Q: What does DFT-LDA give for OPb2SSr6 [Fm-3m, no. 225]?
A: The bulk modulus B is 45 GPa.

Q: What does HSE give for AgAlY2 [Fm-3m, no. 225]?
A: The calculated energy band gap is 0.00 eV.